{"formula": "lanthanum iron silicide (LaFeSi)", "sg": "P4/nmm", "xc": "DFT (r2SCAN)", "shear modulus [GPa]": 31, "Young's modulus [GPa]": 80}
{"formula": "HfPtAl intermetallic", "sg": "P6₃/mmc", "xc": "DFT (r2SCAN)", "volume [Å³/atom]": 17.0}
{"formula": "lithium rhenium oxide (Li₂ReO₄)", "sg": "Cmce", "xc": "DFT (r2SCAN)", "calculated least direct gap [eV]": 0.73}
{"formula": "AsMn₃S₂", "sg": "Cmcm", "xc": "DFT (r2SCAN)", "density [g/cm³]": 4.87, "energy above competing phases [meV/atom]": 114, "cohesive energy [eV/atom]": 3.86, "states at Fermi level [per eV per atom]": 0.33}
{"formula": "sodium manganese vanadium fluoride (Na₂MnVF₆)", "sg": "P2₁/c", "xc": "DFT-PBE", "volume [Å³/atom]": 12.9}
{"formula": "Pb3WO6", "sg": "P1", "xc": "DFT (r2SCAN)", "density [g/cm³]": 9.19, "cohesive energy [eV/atom]": 5.07}
{"formula": "La2O3Te", "sg": "Immm", "xc": "r2SCAN+rVV10", "formation energy [eV/atom]": -3.00}
{"formula": "CsNbI4Cl2", "sg": "I-4m2", "xc": "HSEsol", "formation energy [eV/atom]": -1.07}
{"formula": "gadolinium lutetium oxide (GdLuO₃)", "sg": "Cm", "xc": "DFT (r2SCAN)", "remark": "the magnetic order is undecided", "largest atomic moment [μB]": 6.85, "magnetisation [T]": 0.40, "lead of parallel spins over the best other order [meV per magnetic atom]": -2}
{"formula": "lithium aluminum hydride (LiAlH₄)", "sg": "P4̄2c", "xc": "DFT (r2SCAN)", "formation energy [eV/atom]": -0.16, "experimental value": "LiAlH4 (P21/c): formation enthalpy = -116.3 kJ/mol (298.15 K)"}
{"formula": "F₅IRb₂Sn₂", "sg": "Cm", "xc": "hybrid DFT (HSE06)", "calculated band gap [eV]": 4.46}
{"formula": "Ca2ScIr2", "sg": "Immm", "xc": "DFT (r2SCAN)", "volume [Å³/atom]": 22.2}